Crystal	Symmetry	Functional	Minimum distance from Tl to its nearest neighbors [Å]	Longest Tl bond length in the first coordination shell [Å]
TlCu3O2	P2	r2SCAN	2.639	2.749